Simulation summary

We ran LAK on r2SCAN geometries on an O atom (bonded to 1 In and 2 Zn; 3.12 Å from the defect) at interstitial H (charge +1; as a hydroxyl; nearest metals Zn at 2.4 Å, Zn at 2.6 Å, Zn at 2.6 Å, Zn at 2.6 Å and Zn at 2.7 Å) in amorphous In-Zn-O with In:Zn = 1:2 (remark: such values missed their lab check; a learned potential made the glass; the structure isn't a minimum in HSE06) and found that its quadrupole coupling C_Q of ¹⁷O is 3.98 MHz.

We ran HSE06 on r2SCAN geometries on an O atom (of a hydroxyl; neighbours Ga at 1.88 Å (which has 4 O), Zn at 2.04 Å (4 O); H at 0.981 Å; 0.98 Å from the defect) at interstitial H (charge +1; as a hydroxyl; nearest metals Ga at 2.3 Å, Zn at 2.4 Å, Ga at 2.7 Å, Zn at 2.9 Å and Ga at 3.6 Å) in amorphous InGaZnO_x (In/Ga/Zn molar ratio 1/1/2) (remark: such values missed their lab check; a learned potential made the glass) and found that its quadrupole coupling C_Q of ¹⁷O is 7.47 MHz and its field-gradient asymmetry η is 0.57.

We ran LAK on r2SCAN geometries on an O atom (bonded to 1 In, 1 Ga and 1 Zn; 2.77 Å from the defect) at an O vacancy (charge 0; the missing O was bonded to 2 In, 1 Ga and 1 Zn; nearest metals Zn at 1.5 Å, In at 1.9 Å, Ga at 2.5 Å, In at 2.6 Å and Zn at 3.1 Å) in amorphous In-Ga-Zn oxide (In:Ga:Zn = 2:1:2) (remark: such values missed their lab check; a learned potential made the glass) and found that its quadrupole coupling C_Q of ¹⁷O is 4.65 MHz.

When an O atom (bonded to 1 In and 3 Ga; 3.15 Å from the defect) at an O vacancy (charge 0; the missing O was bonded to 2 Ga and 1 Zn; nearest metals Ga at 1.6 Å, Zn at 1.6 Å, Ga at 1.7 Å, Zn at 3.1 Å and In at 3.3 Å) in amorphous InGaZnO4 is calculated with LAK on r2SCAN geometries (remark: such values missed their lab check; a learned potential made the glass), the quadrupole coupling C_Q of ¹⁷O is 2.85 MHz.